DFT results

rhombohedral ZnMgTe2 [No. 160] / GW (G₀W₀@PBE) / calculated E_g (direct): 2.546 eV
α-GeTe [R3m], +1.5% biaxial strain in the (0001) plane / GW (G₀W₀@PBE) / calculated E_g (direct): 0.623 eV